Computed values

Pt3Si (C2/m) by HISS -> density of states within about 0.4 eV of the Fermi level 0.183 states/eV per atom
V3Fe (Pm-3n), Mn substituting for Fe, 1 in 8 by HSE -> density of states within about 0.4 eV of the Fermi level 0.569 states/eV per atom